Compound, Symmetry, Functional, Remark, "E_mix (ref. HfS₂ and HfSe₂, both P3̄m1) [meV/atom]"
Hf₂Se₃S, P3̄m1, HSE06+D3(BJ), doubtful: it includes the strain energy of another functional's geometry, 3.702
HfSeS, P2/m, LDA, doubtful: it includes the strain energy of another functional's geometry, 2.687
Hf₂SeS₃, P3̄m1, HSE06+D3(BJ), doubtful: it includes the strain energy of another functional's geometry, 3.387